an optimally tuned hybrid (PBE-based) gives SrCu₂GeS₄ (space group I4̄2m) a position variance ⟨r²⟩ − ⟨r⟩² of the tuning Wannier function of 0.65 Å².